- Zn8GaTi7F48 (space group R-3, no. 148): r²SCAN0 (remark: the magnetic order is undecided) maximum local moment m_max 0.14 μ_B, saturation magnetization 0.01 T
- Bi7Ga16NbS32 (space group I4, no. 79): r²SCANh (remark: the magnetic order is undecided) maximum local moment m_max 1.26 μ_B, saturation magnetization 0.02 T
- Mn4Fe2Ga3 (space group I4/mmm, no. 139): r2SCAN meta-GGA maximum local moment m_max 3.66 μ_B, saturation magnetization 0.00 T, magnitude of the spin polarization at the Fermi level 0.00 %, energy change from FM to the most stable non-FM ordering -77 meV per magnetic atom
- Sc4V23HgGe24 (space group C2, no. 5): r2SCAN meta-GGA maximum local moment m_max 1.07 μ_B, saturation magnetization 0.01 T, magnitude of the spin polarization at the Fermi level 2 %